First-principles data

Crystal  Space group  System  Method  Remark  Result
gas-phase dissociative electron attachment e⁻ + n-Si4H10 → Si2H5⁻ + Si2H5  -  parent molecule: tetrasilane  PBE0-D3(BJ)//ωB97X-D3(BJ)  not checked against measurements  thermochemical threshold energy at 0 K 1.34 eV
wurtzite indium nitride  #186  Zn replacing In, q = -1  HSE06 hybrid DFT  -  on-site force constant of Zn (in any direction) 7.9 eV/Å²
clean (110) facet of Mo  -  reaction HCOOH → O2CH* + H* (by O-H scission), in-plane cell area 1.12 nm², pressure of the gas 10 Pa  transition-state theory on r²SCAN+rVV10  this method missed its lab check on sticking probabilities; with estimated vibrations  log10 of the prefactor of the reaction from the adsorbed state in s⁻¹ (250 °C) 13.2; log10 of the rate constant of the reaction from the adsorbed state in s⁻¹ (250 °C) 8.8
polar o-ZrO2 with 9.38% of the cations replaced by Ba and 4.69% of the O sites left vacant as compensation  -  fully relaxed, one Zr29Ba3O61 special quasirandom structure (SQS), single-domain, x_1 along the long axis and x_3 along P, with P referenced to fluorite  HSE06 hybrid DFT  not checked against measurements; the polar phase is strongly distorted  piezoelectric constant d33 -2.0 pm/V; piezoelectric constant d31 0.7 pm/V; piezoelectric constant d32 -3.1 pm/V; piezoelectric constant d15 5.4 pm/V; piezoelectric constant d24 5.9 pm/V; piezoelectric constant d33,f of a clamped film (along c) -2.72 pm/V
Ir on Hf's site in amorphous Hf41Si11N48  -  mean over sites  r2SCAN meta-GGA  not checked against measurements; a learned potential made the glass  substitution energy (against bulk Ir and bulk Hf) 2.66 eV
orthorhombic Pt3Si  -  r2SCAN cell and atomic positions, with b > a > c  r²SCAN + spin-orbit coupling  -  ballistic conductance per area (across the (001) plane) 0.196 ×10¹⁵ S/m²; ballistic conductance per area (across the (100) plane) 0.173 ×10¹⁵ S/m²; ballistic conductance per area (across the (010) plane) 0.228 ×10¹⁵ S/m²; ballistic conductance per area (across the (110) plane) 0.196 ×10¹⁵ S/m²; ballistic conductance per area (across the (101) plane) 0.184 ×10¹⁵ S/m²; ballistic conductance per area (across the (011) plane) 0.213 ×10¹⁵ S/m²
the aqueous reaction H2O2 + Ge(OH)(GeH3)(SiH3)2 → H2O + Ge(OH)(GeH3)(SiH3)(OSiH3)  -  undissociated molecules at 1 mol/L in pure water, no explicit solvent  ωB97M-V/SMD//B3LYP-D4  checked against only a few measurements  Gibbs energy of reaction at 25 °C -443.5 kJ/mol; electronic energy of reaction -457.5 kJ/mol
a-In–Ga–Zn–O with cation ratio In:Ga:Zn = 1:1:2  -  O atom (bonded to 1 Ga and 2 Zn; 2.81 Å from the defect) at an O vacancy holding one H (charge -1; as H on metal; the missing O was bonded to 1 In, 1 Ga and 2 Zn; nearest metals Zn at 2.0 Å, Ga at 2.0 Å, In at 2.1 Å, Zn at 2.3 Å and Zn at 3.4 Å)  r2SCAN meta-GGA  not checked against measurements; a learned potential made the glass; it may ionize in a larger cell; metals trap two of the electrons, and in HSE06 such forms are almost never as stable as charge +1; without the cell's charged background, about 0.2 eV higher per unit of positive charge; with the core hole its sign may differ  initial-state O 1s binding-energy shift (relative to its element's mean in the defect-free film) -0.21 eV; initial-state O 1s binding-energy shift (relative to the same atom without the defect) 0.14 eV
aqueous conversion of [Bi(C2H3N3)(OH)(H2O)6]²⁺ (dodecahedral, singlet, ligand bound by 1 ring N, protonated at ring N) to [Bi(C2H3N3)(OH)(H2O)3]²⁺ (square pyramidal, singlet, ligand bound by 1 ring N, protonated at ring N)  -  balanced by liquid water; ligand, in any protonation state: 1,2,4-triazole  ωB97M-V/SMD//B3LYP-D4 with 12 explicit outer waters and a learned potential's vibrations  not checked against measurements; unsure by about 10 kJ/mol  standard Gibbs energy change at 25 °C 18.0 kJ/mol
amorphous Si3N4 with 4.3×10¹⁴ cm⁻² NH2 and 4.3×10¹⁴ cm⁻² NH  -  (1-ethyl-1,4-cyclohexadiene)(ethylbenzene)ruthenium adsorbed, lateral cell area: 1.16 nm²  HSE06-D3(BJ)//r²SCAN+rVV10  not checked against measurements; crowded by its periodic images; one patch of a glass that a learned potential made; the slab has a lower form  molecular adsorption energy (negative if bound) -1.16 eV
polar orthorhombic (Pca21) ZrO2 with Y on 6.25% of the cation sites, Ge on 3.12% of the cation sites and compensating vacancies on 1.56% of the O sites  -  stress-free, one quasi-random Zr29Y2GeO63 cell, uniform polarization reversal through the tetragonal structure  DFT (PBEsol)  the same calculation in r2SCAN+rVV10 missed its lab check; real films switch at far lower fields  intrinsic coercive field from the path's steepest slope (forward) 8.9 MV/cm; intrinsic coercive field from the path's steepest slope (backward) 6.2 MV/cm
hydrogenated amorphous silicon carbide (SiC:H) with 42% H (modelled as Si40C44H60)  -  reaction Si-Si + H2 → Si-H + H-Si of one molecule with one Si-Si bond, at one 2.29 Å bond picked for a low transition state, with the attacked Si bonded to 2 C and 2 Si, and the leaving Si to 1 H, 2 C and 1 Si at angles of 94°, 107° and 116° to the bond  transition-state theory on r²SCAN+rVV10  not checked against measurements; the glass is a bond-switching model; other bonds change too; may be several orders of magnitude too high; no tunnelling or back reaction  log10 of the rate constant in s⁻¹ (once the molecule is beside the bond, 25 °C) -11.4; log10 of the rate per bond in s⁻¹ (in equilibrium with the gas at 1 bar, 25 °C) -19.9
gaseous ZrClBr⁺  -  doublet, cation of: bromochlorozirconium  ωB97X-D3(BJ)  -  zero-point energy 0.056 eV
H-covered Si(001)-2×1, calculated in a cell of four dimers  -  reaction H* + H* → H2(g) (recombinative desorption) at neighbouring atoms of two dimers in one row (Si-H and Si-H), 1.18 nm² slab cell  rev-vdW-DF2//r²SCAN+rVV10  not checked against measurements  reaction energy (to the separated products) 2.25 eV; reaction energy (to the adsorbed products, before desorption) 2.16 eV; desorption energy of the gaseous product 0.08 eV
O vacancy in the vicinity of the a-InGa3Zn2O8/a-Al2O3 interface  -  1.7 Å into the amorphous InGa3Zn2O8 from interface 2, total charge 0, reaction: the O vacancy + H2 → 2 H on its cations  RPBE  one path at one site in one model; more than one step, with one saddle converged; not checked against measurements  energy of the transition state relative to the neutral site alone and H2 in the gas 2.13 eV
elementary step H2O* → OH* + H* on the Al termination of RuAl(100) at 20.5 nm⁻² O precoverage  -  simulation cell of 1.07 nm² in the surface plane  harmonic transition-state theory on rev-vdW-DF2  this method missed its lab check on clean surfaces' barriers; the surface itself rearranges; an adsorbed state may be short-lived; the layer rearranges into a higher form than its reference, and a lower one may exist; the layer has a lower arrangement that the search missed; the barrier may be too high, as the path starts above the reactants' lowest state; may include a further rebuilding of the surface  log10 of the backward rate constant in s⁻¹ (300 °C, per site at unit coverages) -22.1
α-AlF3  R-3c  interstitial Ru  r²SCAN with HSE06 band edges  a lower state may be missing; an unsure finite-size correction; the guest may have taken a host atom's site; such peaks were too low in GaN  emission peak if radiative (electron capture at charge +3) 5.66 eV
alpha-gallium nitride  -  N-N pair (N_i–N_i), minimum-energy configuration at every charge state  r2SCAN meta-GGA  not checked against measurements  relaxation volume (charge 0) 19.5 Å³; slope of the formation energy with tensile biaxial strain in the (001) plane (charge 0) -327 meV/%; slope of the formation energy with tensile strain under uniaxial stress along [100] (charge 0, minimum over orientations) -174 meV/%; slope of the formation energy with tensile strain under uniaxial stress along [100] (charge 0, maximum over orientations) -16 meV/%
TiO2 in the rutile structure with Ga on 2 of the Ti sites and 1 O site left vacant in 8 formula units  -  (101) film strained to lattice-match IrO2, minimum-energy configuration among those sampled, P1 space group  r²SCAN+rVV10  not checked against measurements; for one orientation of the dopants  mean bond length of Ga 1.917 Å; shortest bond of Ga 1.870 Å; effective coordination number of Ga 5; largest displacement of Ga from its ideal site 0.36 Å; mean bond length of Ti 1.936 Å; shortest bond of Ti 1.747 Å
gas-phase oxidative addition CoCp(CO) + H2O → CoHCp(OH)(CO)  -  -  r²SCAN-D4//ωB97X-D3(BJ)  the same calculation in ωB97M-V missed its lab check on activation energies  activation enthalpy at 298 K (from separated reactants, singlet path) 46.4 kJ/mol
amorphous HfO2 with 6.7×10¹⁴ F atoms/cm²  -  reaction Hf* + 4 F* + NH3(g) → Hf vacancy + HfF4(NH3)(g) at a top Hf atom (originally bonded to 5 F and 1 O), lateral cell area of 1.19 nm²  rev-vdW-DF2//r²SCAN+rVV10  not checked against measurements; one patch of a glass that a learned potential made; the surface is metastable, as it has a lower form  overall reaction energy per atom removed 2.42 eV
bare anatase TiO2(101)  -  etch step Br2(g) → Br (on 1 O) + Br (on 1 Ti) (Br2 breaking its Br-Br bond), 1.16 nm² cell  r²SCAN+rVV10  not checked against measurements  adsorption energy before reaction (negative if bound) -0.52 eV; reaction energy (from the separated reactants to the product) 0.22 eV
Si(110) with an overlayer of SiO2  -  Si atom (bonded to 1 O at 1.67 Å and 3 Si at 2.35 to 2.37 Å; 4.4 Å from the defect's centre; 0.6 Å into the Si from the interface) at interstitial H (charge -1; 4.5 Å into the Si from the interface) in a stack  HSE06 ΔSCF  atoms' shifts narrowly missed their lab check; one small model of the interface; the frozen core made Si's shifts 12% too large in test molecules  core-level Si 2p binding-energy shift (relative to the mean line inside the Si without the defect) 0.48 eV
gas-phase dissociative ionization e⁻ + GeF4(PMe3) → GeF3(PMe3)⁺ (as loosely held pieces) + F + 2 e⁻  -  -  ωB97M-V//ωB97X-D3(BJ)  not checked against measurements  thermochemical threshold energy at 0 K 10.26 eV
interstitial-type O defect near the boundary of non-crystalline HfO2 on non-crystalline InGaZnO4  -  distance to interface 1 = 3.9 Å, in a-HfO2, local coordination 3 Hf + 1 O at q = +2, 3 Hf at q = -2  HISS  one site in one model; not converged with the cell's size; the same calculation in HSE06 missed its lab check  transition level above valence band of amorphous InGaZnO4 (+2/+1) 1.58 eV
gas-phase reaction PdCp(allyl) + NH3 → PdCp(NH2) + propene  -  -  ωB97M-V//PBE0-D3(BJ)  not checked against measurements; a ground state's spin is unsure  reaction enthalpy at 298 K 152.8 kJ/mol; Gibbs energy of reaction at 298 K and 1 bar 139 kJ/mol; Gibbs energy of reaction at 500 K and 1 bar 129 kJ/mol; Gibbs energy of reaction at 700 K and 1 bar 119 kJ/mol
bixbyite In2O3  Ia-3  Ta on In's site, C2-symmetric In site, charge +2, no free-carrier scattering, 1e20 defects/cm³  PBEsol (partly with r²SCAN force constants) + T-matrix and Boltzmann transport  the same calculation in r2SCAN missed its lab check on dopants that give free carriers; the defect's scattering is probably a little low  lattice thermal conductivity at 300 K (with only the defect's force-constant change) 11.8 W/(m K)
polar Pca2₁ phase of Hf0.5Zr0.5O2 with 12.5 cat.% Te  -  fully relaxed, one Hf14Zr14Te4O64 special quasirandom structure (SQS), single-domain, x_1 along the long axis and x_3 along P, with P referenced to fluorite  HSE06 hybrid DFT  not checked against measurements; functionals disagree widely  piezoelectric constant e33 -0.41 C/m²
a-InWZnO_x (In:W:Zn = 3:1:2)  -  -  DD-PBE0  a learned potential made the glass; not checked against measurements; larger cells give narrower gaps  computed gap with tail states 3.68 eV
sapphire (alumina)  -  Y replacing Al, net magnetization 1 μB (q = +1), 0 μB (q = 0)  r2SCAN meta-GGA  one charge would lose its carrier to a band; depends on the cell's size; from an extrapolated curve; such values missed their lab check  relaxation energy (charge +1, from the geometry of charge 0) 0.45 eV; Huang Rhys factor (charge +1, from the geometry of charge 0) 5.2
clean Ru(0001) single-crystal surface  -  ordered monolayer of the carboxylic acid C12H24O3 (R-COOH → RCOO* + ½ H2, R = 11-hydroxyundecyl)  optB88-vdW on rev-vdW-DF2 geometries  not checked against measurements; a small difference, which magnifies errors  reaction energy per added molecule (on going from 3.97 to 4.54 per nm², negative if favourable) -3.1 eV; reaction energy per added molecule (on going from 4.54 to 5.29 per nm², negative if favourable) -2.1 eV
reaction RhI(CO)3(g) → RhI(CO)2(g) + CO(g)  -  -  CCSD(T)//ωB97X-D3(BJ)  not checked against measurements  bond dissociation energy at 0 K 1.42 eV